Compound, Space group, System, Method, Remark, Ionization potential [eV]
ReCr2O6, P42/mnm, "(100) surface, 9.0 Å film", HSE, -, 6.72
hafnium germanate (100) surface, P-42_1m, 6.9 Å film, HISS, -, 9.47
KHg2AlS4, I222, "(100) surface, 12.8 Å film", GGA-PBEsol, -, 5.99
AlAsSiS, -, "point defect In_{Al} in a sheet, 1 in 12", r²SCAN+D3(BJ)-ATM, doubtful, 6.03